DFT results

| Compound | Space group | Case | Functional | Remark | Substitution energy [eV] |
|---|---|---|---|---|---|
| Ag3 C6 Fe1 N6 | P-31m | P incorporated on the C sublattice (PC), 1 out of 12 | DFT-r2SCAN | doubtful: it includes the strain energy of another functional's geometry | -0.59 |
| C2 Mo2 Nb1 Ta1 | P3m1 | W incorporated on the Ta sublattice (WTa), 1 out of 4 | MACE-MPA-0 (machine-learned potential) | - | 0.95 |